Formula & Space group & Case & Theory & Calculated widest DOS gap near the Fermi level E$_F$ [eV] & Calculated energy separation between the highest filled and lowest empty states [eV] \\
\hline
K$_3$Cl$_2$Br & P-6m2 & neutral interstitial Br, periodic cell with 24 atoms & GGA-PBE & 3.003 & 0.000 \\
In5GaP6 & P-4m2 & neutral Ga-on-In antisite (site 3 of 3), 24-atom cell & HSEsol & 1.430 & 1.430 \\